derived from HSE06, and from a hydrogen-like model (on r2SCAN's band mass), and from the study of a defect (r2SCAN, against HSE06's band edges) predicts that a Co-for-Fe substitution (Co_Fe) in niobium iron antimonide half-Heusler has a formation energy of the ionised donor at the conduction-band bottom of 0.32 eV. derived from HSE06, and from the study of a defect (r2SCAN+rVV10, against HSE06's band edges) predicts that a Sn-for-In substitution (Sn_In) in Ag3InGa2Se6 (I-4) has a formation energy of the ionised donor at the conduction-band bottom of 0.95 eV.